DFT results

Compound  Space group  Case  Method  Bulk modulus K [GPa]  measured
hcp In  -  relaxed from hcp  PBEsol  44  In (tetragonal, I4/mmm): bulk modulus 41.1 GPa (298 K)
LuZnAlC2  P-4m2  -  PET-OMAD-S (machine-learned potential)  134  -